DFT results

When LiVSe2(11-20) (R3m) (10.1 Å slab) is calculated with DFT-LDA, the E_vac − E_CBM is 4.53 eV.
When ordered In0.25Al0.75As0.25Sb0.75(010) (Cm) (10.8 Å slab) is calculated with optPBE-vdW, the E_vac − E_CBM is 4.33 eV.
When K2CdO2(010) (Pbcn) (12.3 Å slab) is calculated with DFT (PBEsol), the E_vac − E_CBM is 2.30 eV.
When ordered In0.75Ga0.25P0.25As0.75(11-20) (P3m1) (8.4 Å slab) is calculated with DFT (PBEsol), the E_vac − E_CBM is 3.94 eV.
When BaScAgS2Se(110) (Cmcm) (7.7 Å slab) is calculated with DFT (PBEsol), the E_vac − E_CBM is 2.79 eV.
We ran PBE0@PBE on S_Se in a sheet of GaSe (1/18 substitution) and found that its E_vac − E_CBM is 3.00 eV.
When a sheet of NbOBr2 is calculated with DFT-LDA, the E_vac − E_CBM is 4.76 eV.
We ran r2SCAN meta-GGA on Ca2ScBiO6(010) (P21/c) (8.6 Å slab) and found that its E_vac − E_CBM is 4.78 eV.
When ordered In0.8Al0.2P0.4As0.6(010) (Cm) (4.2 Å slab) is calculated with HSE06 hybrid DFT, the E_vac − E_CBM is 3.38 eV.
When the (10-10) surface of Ca2CdO3 (P-3m1) (5.9 Å film) is calculated with rSCAN, the E_vac − E_CBM is 3.03 eV.
When the (11-20) surface of CdS (R3m) (8.2 Å film) is calculated with r2SCAN meta-GGA, the E_vac − E_CBM is 4.13 eV. Measurements on CdS (P63mc) find an electron affinity of 4.5 eV (approximate value).
When Mg2ZnN2(110) (I4/mmm) (13.3 Å slab) is calculated with rev-vdW-DF2, the E_vac − E_CBM is 3.68 eV.
We ran r2SCAN meta-GGA on KLiZnTe2(100) (I-4m2) (13.0 Å slab) and found that its E_vac − E_CBM is 2.73 eV.
We ran r2SCAN meta-GGA on the (11-20) surface of MgPbSSe (P-6m2) (10.0 Å film) and found that its E_vac − E_CBM is 3.93 eV.
When CaZnSbH(11-20) (R3m) (8.6 Å slab) is calculated with DFT (PBEsol), the E_vac − E_CBM is 3.17 eV.
We ran HSE12 on BaCrO4(110) (I41/amd) (8.3 Å slab) and found that its E_vac − E_CBM is 3.71 eV.